Simulation summary

## CaYRhPt (P4mm)
r2SCAN results
interband ε2 at 0.5 eV: 121
interband ε2 at 0.75 eV: 76
interband ε2 at 1 eV: 53
interband ε2 at 1.25 eV: 31
interband ε2 at 1.5 eV: 20
interband ε2 at 2 eV: 11